Simulation summary

CsVCl3 (P63/mmc), bands: r2scan by DFT (r2SCAN) => width W of the frontier d bands 3.43 eV, strongest hopping in the frontier d bands 0.586 eV, spread of the frontier d orbitals' levels 1.68 eV
USbO5 (Pmma) by DFT-PBE => density 7.26 g/cm³, energy above competing phases 134 meV/atom, cohesive energy 5.69 eV/atom, states at Fermi level 0.46 per eV per atom